Simulation summary

Within optB88-vdW, Al$_{5}$GaSb$_{2}$As$_{4}$ [P3m1, No. 156] (remark: doubtful: it includes the strain energy of another functional's geometry) is found to have a formation energy from the elements of -0.4 eV/atom.
Within DFT (LDA), ordered WSe$_{1.5}$S$_{0.5}$ [Cm, No. 8] (remark: doubtful: it includes the strain energy of another functional's geometry) is found to have a formation energy from the elements of -0.7 eV/atom.
Within DFT (PBEsol), K2Au3 [Immm] is found to have a formation energy from the elements of -0.2 eV/atom.
Mg2SiGeN4 [Pc] was studied in PBE+D3 (remark: doubtful: it includes the strain energy of another functional's geometry), where its formation energy from the elements equals -1.0 eV/atom.